Calculated properties

RPBE//rev-vdW-DF2 predicts that the reaction Mo(C6H6)2* → Mo(cyclo[CCHCHCHCHCH])(C6H6)* + H* on Mo(110) precovered with 9.1 NH per nm² (1.75 nm² cell) (remark: the barrier may be too high, as the path starts above the reactants' lowest state; the layer rearranges into a higher form than its reference, and a lower one may exist) has a transition-state energy relative to that on the clean surface, both referenced to the gas phase of 1.21 eV.
rev-vdW-DF2 gives the reaction CH3OH* → CH3* + OH* on Ru(0001) precovered with 1.9 (EtCp) per nm² (lateral cell area: 1.59 nm²) (remark: this method missed its lab check on clean surfaces' barriers; a structure isn't fully relaxed; it binds differently on the clean surface; the clean surface's cell may differ in width) a transition-state energy relative to that on the clean surface, both referenced to the gas phase of 0.01 eV.